r2SCAN with HSE06 band edges predicts that the Fe_{Zn} defect in CdZnSi₂P₄ in I4̄ has an unpaired-spin count for q = +1 of 5, an unpaired-spin count for q = 0 of 4 and an unpaired-spin count for q = -1 of 3.
r2SCAN predicts that the (111) facet of Nb₃Ir in Pm3̄n (outermost layer half a layer of Ir, subsurface 3 Nb) has a surface energy per unit area of 2.86 J/m².
r2SCAN with HSE06 band edges gives the V_{Sm} defect in BaSm₂PtO₅ in P4/mbm (remark: further charges may be stable; 4f levels left out) a (-3/-2) triple acceptor level above the valence band of 1.02 eV and a (-3/-2) triple acceptor level below the conduction band of 2.88 eV.
r2SCAN predicts that the (100) facet of Sc₂Rh₅ZnB₂ in P4/mbm (outermost layer Sc, subsurface Rh) has a work function Φ of 4.21 eV.